According to r2SCAN, Ni substituting for Si at the Σ5 (210)[001] symmetric tilt grain boundary in fluorite NiSi2 (one antisite atom per 1.30 nm²) (remark: not checked against measurements) has a min E<sub>seg</sub> vs. substitutional solute in bulk NiSi<sub>2</sub> (E<sub>seg</sub> < 0: segregation favored) of -0.21 eV.